DFT results

DFT-r2SCAN run on β-Al9Mn3Si finished: root-mean-square displacement of Mn along one axis at 0 K = 0.038 Å, root-mean-square displacement of Al along one axis at 0 K = 0.052 Å, root-mean-square displacement of Si along one axis at 0 K = 0.047 Å
r²SCAN+rVV10 run on Ga2SeS2 (I41md) finished: root-mean-square displacement of Ga along one axis at 0 K = 0.045 Å, root-mean-square displacement of Se along one axis at 0 K = 0.052 Å, root-mean-square displacement of S along one axis at 0 K = 0.051 Å
DFT-r2SCAN run on Ba2Mg2B2TeO10 (Cmce) finished: root-mean-square displacement of Ba along one axis at 0 K = 0.036 Å, root-mean-square displacement of Mg along one axis at 0 K = 0.052 Å, root-mean-square displacement of B along one axis at 0 K = 0.051 Å, root-mean-square displacement of Te along one axis at 0 K = 0.029 Å, root-mean-square displacement of O along one axis at 0 K = 0.058 Å
r²SCAN+rVV10 run on In4GeSb2Te (I-42m) finished: root-mean-square displacement of In along one axis at 0 K = 0.044 Å, root-mean-square displacement of Ge along one axis at 0 K = 0.046 Å, root-mean-square displacement of Sb along one axis at 0 K = 0.041 Å, root-mean-square displacement of Te along one axis at 0 K = 0.041 Å